First-principles data

Compound & Method & Distance to the nearest Rh atom (at its lowest site) [Å] & Height above the clean surface's outermost atom (at its lowest site) [Å] & Bader charge (at its lowest site) [e] & Magnitude of its Hirshfeld spin moment (at its lowest site) [μB] & Energy in the hcp hollow less that in the fcc hollow [eV] \\
\hline
isolated Au_ad on Rh(111) (biaxial tension, ε = 3%) & DFT (PBEsol) & 2.65 & 2.09 & -0.17 & 0.00 & 0.058 \\